hybrid DFT (HSE06) gives Tl₂Ga₄Te₉ (P4/m, tetragonal) a computed band gap of 1.38 eV.
r2SCAN+rVV10 predicts that MgAs₂Te₄ (R3̄m, rhombohedral) has a computed band gap of 0.78 eV.